Calculated properties

At the HSE06-D3(BJ) level, the band of the Hf-O stretch of OH bonded to Hf (one mode per cell) at the reacting site after the step (O)2HfCl2* + H2O → (O)2HfCl(OH)* + HCl (earlier: HfCl4 binds at O-H and loses Cl as HCl, then the grafted group loses Cl as HCl to another O-H) on SiO$_2$ (amorphous, surface OH: 4.1 nm⁻²) (cell covering 1.5 square nanometres) (remark: one small patch, and a learned potential made the glass; the product may have lower forms) shows a mean bond distance of the stretching bonds of 1.894 Å.
According to HISS + one-dimensional multiphonon theory with HSE06 coupling, La on Hf's site next to Zr on Hf's site in monoclinic HfO2 (space group P21/c) (net spin 3 μB at charge +2 and 2 μB at charge +1) (remark: the host also self-traps holes; from an extrapolated curve; such values missed their lab check badly, and real capture can be far faster) has a direct multiphonon-emission cross section for valence-band hole capture at room temperature, q = +1 of 1.7e-17 cm².